Computed values

Q: What does r2SCAN+U give for Mo<sub>9</sub>Al<sub>10</sub>FeO<sub>30</sub> (space group P1)?
A: The density is 4.66 g/cm³.

Q: What does RPBE give for the (001) surface of WNi5Cu3 (space group Amm2)?
A: The adsorption energy of H by RPBE is -0.04 eV, the adsorption energy of OH by RPBE is 0.11 eV and the adsorption energy of H less that of OH by RPBE is -0.15 eV.

Task: estimate the r2SCAN+rVV10 result for MgPb<sub>2</sub>CaTe<sub>2</sub>O<sub>12</sub> (space group P-3).
Answer: energy of formation -1.61 eV per atom

Task: estimate the DFT-r2SCAN result for a neutral Mg vacancy in Al<sub>3</sub>MgPTe<sub>4</sub> (space group P1) (magnesium chemical potential at its upper limit).
Answer: defect formation energy 3.81 eV

Task: estimate the r2SCAN+rVV10 result for RaCu2TiS4 (space group Ama2).
Answer: energy of formation -1.36 eV per atom

Task: estimate the r2SCAN+rVV10 result for the (131) surface of Li3InGa2O6 (space group C2/m).
Answer: surface energy 1.01 J/m²

Q: What does DFT-r2SCAN give for Pd<sub>2</sub>Ac (space group Cmcm)?
A: The volume is 22.8 Å³ per atom.

Task: estimate the DFT-r2SCAN result for Mg<sub>2</sub>Cu<sub>2</sub>PH<sub>4</sub>Cl<sub>7</sub> (space group Pc).
Answer: volume 19.9 Å³ per atom

Task: estimate the DFT-r2SCAN result for Re<sub>4</sub>Cu<sub>3</sub>NaO<sub>12</sub> (space group Im-3) (remark: the magnetic order is undecided).
Answer: net moment 0.10 μB per atom

Task: estimate the DFT-r2SCAN result for CaNiO3 (space group Pnma).
Answer: volume 10.1 Å³ per atom

Task: estimate the DFT-r2SCAN result for Pd9B2 (space group P-31m).
Answer: volume 13.7 Å³ per atom

Q: What does r2SCAN+U (on a learned potential's structures, which DFT didn't relax again where its forces were small, with any size correction from that potential's own relaxations) give for Al<sub>3</sub>FeLa<sub>4</sub>O<sub>12</sub> (space group R-3c) (ion: H, by: interstitial, directions: 3)?
A: The migration barrier for interstitial H in all three directions is 0.34 eV.